amorphous In-Ga mixed oxide with a molar In-to-Ga ratio of 2:1, O atom (neighbours Ga at 1.98 Å (which has 5 O), In at 2.11 Å (6 O), In at 2.16 Å (6 O), In at 2.19 Å (6 O)), defect-free, melt-quenched sample 5 / r2SCAN (remark: not checked against measurements; a learned potential made the glass) / initial-state O 1s binding-energy shift (relative to its element's mean in the defect-free film) 0.07 eV
dissociation of adsorbed H2 into 2 H adatoms on Rh(111) with CHC preadsorbed at 4.0 nm⁻², 1.01 nm² surface supercell / r2SCAN+rVV10//rev-vdW-DF2 (remark: the same calculation in rev-vdW-DF2 missed its lab check on clean surfaces' barriers; the surface itself rearranges; an adsorbed state may be short-lived; the slab's lower magnetic state isn't used; the top lies below the separated reactants or products) / activation barrier from the adsorbed reactant -0.02 eV
Nb-substituted beta-Ga2O3 (C2/m, Ga-site fraction 1.67%, dopant concentration 6.3×10²⁰ cm⁻³), neutral dopants periodically arranged on Cs sites with 6-fold oxygen coordination, undoped lattice constants from r2SCAN, SOC omitted / r2SCAN (remark: not checked against measurements; one dopant per cell can't show mixed charge states; dopant states pin the Fermi level, so the carrier count is an estimate) / number of free electrons per dopant 0.84
amorphous In-Ga mixed oxide with a molar In-to-Ga ratio of 3:1, O atom (bonded to 3 In and 1 Ga; 3.79 Å from the defect) at an O vacancy with one H 2.3 Å away (charge -1; as H on metal; the missing O was bonded to 3 In; the metals nearest to the vacant site are In at 1.3 Å, In at 2.0 Å, In at 2.5 Å, In at 3.7 Å and In at 3.8 Å) / LAK on r2SCAN geometries (remark: such values missed their lab check; a learned potential made the glass; the structure isn't a minimum in HSE06; it may ionize in a larger cell; metals trap two of the electrons, and in HSE06 such forms are almost never as stable as charge +1) / quadrupole coupling C_Q of ¹⁷O 2.48 MHz
bromine-doped P6₃mc ZnO with 1.39% substitution on the oxygen sublattice (5.9×10²⁰ dopant atoms/cm³), periodic dopants in charge state q = 0, undoped lattice parameters from r2SCAN, w/o SOC / LAK on r2SCAN geometries (remark: not checked against measurements) / shift on doping of the lowest level into which the valence band edge splits -0.241 eV / spectral weight of the lowest level into which the valence band edge splits 9 % / shift on doping of the second-lowest level into which the valence band edge splits 0.020 eV / spectral weight of the second-lowest level into which the valence band edge splits 87 %
GaN(10-10) whose top Ga and N atoms each bear one F and one H respectively, after adsorbing 2.0 HF per nm², reaction HF(g) → HF(surface, split or whole), surface unit cell of 0.99 nm² / r2SCAN+rVV10 (remark: not checked against measurements) / mean reaction energy (from zero up to this coverage) -0.62 eV / mean reaction energy (from 1.0 per nm² up to this coverage) -0.63 eV
reaction Al(CH3CH(CH2)CH3)3Br* + ZrBr3* → Al(CH3CH(CH2)CH3)2Br* + Zr(CH3CH(CH2)CH3)Br3* on Al-terminated D023-ZrAl3(110) / r2SCAN+rVV10//rev-vdW-DF2 (remark: the same calculation in rev-vdW-DF2 missed its lab check) / activation barrier from the separately adsorbed reactants 0.68 eV
amorphous In-Zn oxide (In:Zn = 1:3), Zn atom (bonded to 4 O; 2.58 Å from the defect) at interstitial H (charge +1; as a hydroxyl; nearest metals Zn at 2.4 Å, Zn at 2.4 Å, Zn at 2.6 Å, Zn at 2.6 Å and In at 2.6 Å) / HSE06 on r2SCAN geometries (remark: such values missed their lab check; a learned potential made the glass) / quadrupole coupling C_Q of ⁶⁷Zn 23.9 MHz